| formula | space group | functional | result |
|---|---|---|---|
| MgLi2GeSe3S | P1 | r2SCAN | density 3.355 g/cm³; mean distance to the nearest neighbour 2.366 Å; lattice constant a 5.841 Å; lattice constant b 5.884 Å; lattice constant c 6.829 Å; mean distance from S to its 4 nearest neighbours 2.401 Å |
| Ba4SbBr5 | Immm | r2SCAN | density 4.180 g/cm³; mean distance to the nearest neighbour 3.298 Å; lattice constant a 5.052 Å; lattice constant b 9.036 Å; lattice constant c 18.63 Å; mean distance from Ba to its 6 nearest neighbours 3.365 Å |